DFT results

compound & space group & functional & sizes of the largest moments within atomic spheres (Co) [μB] & sizes of the largest moments within atomic spheres (V) [μB] \\
\hline
CoV2O10P2 & #14 & HSE06 & 2.62 & 0.74 \\